{"compound": "reactant complex of the gas-phase oxidative addition Ir(EtCp) + NH3 → IrH(EtCp)(NH2)", "system": "triplet spin state", "method": "ωB97M-V//ωB97X-D3(BJ)", "remark": "not checked against measurements; strong spin-orbit coupling is left out", "enthalpy at 298 K with respect to the infinitely separated reactants [kJ/mol]": -156.1}
{"compound": "reactant complex of the gas-phase reaction HfCpCl3 + Si(NH2)(OSiH3)3 → Hf(NHSi(OSiH3)3)Cl3 + CpH", "system": "singlet; second reactant: a molecular model of an amino group on oxide; surface modeled: silicon oxynitride", "method": "r2SCAN-D4//ωB97X-D3(BJ)", "remark": "not checked against measurements", "enthalpy at 298 K with respect to the infinitely separated reactants [kJ/mol]": -78.6}
{"compound": "product complex of the vapor-phase ligand redistribution WO2Cl2 + AlI3 → WO2ClI + AlClI2", "system": "singlet state", "method": "PBE0-D3(BJ)//ωB97X-D3(BJ)", "remark": "not checked against measurements", "enthalpy at 298 K with respect to the infinitely separated reactants [kJ/mol]": -114.7}
{"compound": "intermediate of the gas-phase reaction RuCp2 + Si(OH)3(Si(OH)3) → Ru(Si(OH)3)Cp + Si(OH)3(cyclo[CHCHCHCHCH])", "system": "singlet, whose only reacting bonds are the old Ru-C and the new Ru-Si; second reactant: a molecular model of an oxygen vacancy, which is an Si-Si bond; surface modeled: silica", "method": "PW6B95-D3(BJ)//ωB97X-D3(BJ)", "remark": "not checked against measurements", "enthalpy at 298 K with respect to the infinitely separated reactants [kJ/mol]": 14.6}
{"compound": "pre-reaction complex for the gas-phase abstraction reaction Al(C2H5)3 + OH → Al(CH3CH)(C2H5)2 + H2O", "system": "2S+1 = 2", "method": "PW6B95-D3(BJ)//ωB97X-D3(BJ)", "remark": "not checked against measurements", "enthalpy at 298 K with respect to the infinitely separated reactants [kJ/mol]": -264.4}
{"compound": "reactant complex of the gas-phase reaction Hf(CH3O)3Cp + SiH3NHSiH3 → Hf(N(SiH3)2)(CH3O)3 + CpH", "system": "singlet; second reactant: a molecular model of an imide bridge; surface modeled: silicon nitride", "method": "r2SCAN-D4//ωB97X-D3(BJ)", "remark": "not checked against measurements", "enthalpy at 298 K with respect to the infinitely separated reactants [kJ/mol]": -25.3}
{"compound": "product complex of the gas-phase abstraction Ni(tmeda)Cl2 + H → Ni(tmeda)Cl + HCl", "system": "doublet; tmeda: tetramethylethylenediamine", "method": "PW6B95-D3(BJ)//ωB97X-D3(BJ)", "remark": "not checked against measurements", "enthalpy at 298 K with respect to the infinitely separated reactants [kJ/mol]": -127.4}
{"compound": "product complex of the vapor-phase ligand redistribution NbBr5 + Al(C2H5)3 → Nb(C2H5)Br4 + Al(C2H5)2Br", "system": "singlet state", "method": "PW6B95-D3(BJ)//ωB97X-D3(BJ)", "remark": "not checked against measurements", "enthalpy at 298 K with respect to the infinitely separated reactants [kJ/mol]": -141.8}